Task: estimate the ωB97X-D3(BJ) result for the TS for the homogeneous vapor-phase exchange of ligands that converts BBr3 and TiCl4 into BBr2Cl and TiBrCl3 (singlet path, step 2 of 2).
Answer: B-Br distance (bond that the reaction breaks) 2.44 Å, B-Br Mayer bond order (bond that the reaction breaks) 0.45, Ti-Cl distance (bond that the reaction breaks) 2.70 Å, Ti-Cl Mayer bond order (bond that the reaction breaks) 0.37, B-Cl distance (bond that the reaction forms) 1.82 Å and B-Cl Mayer bond order (bond that the reaction forms) 1.03

Task: estimate the ωB97X-D3(BJ) result for an intermediate complex in the ligand exchange TaHBr4 + BH3 → TaH2Br3 + BH2Br in the gas phase (singlet, with both the old and the new bonds).
Answer: B-Br distance (bond that the reaction forms) 2.04 Å and B-Br Mayer bond order (bond that the reaction forms) 0.90

Task: estimate the ωB97X-D3(BJ) result for the gas-phase protolysis BBrI2 + HI → BI3 + HBr.
Answer: B-Br distance (reacting bond in the first reactant) 1.89 Å, B-Br Mayer bond order (reacting bond in the first reactant) 1.37, Hirshfeld charge on the B in the first reactant 0.04 e, H-I distance (reacting bond in the second reactant) 1.61 Å and H-I Mayer bond order (reacting bond in the second reactant) 0.99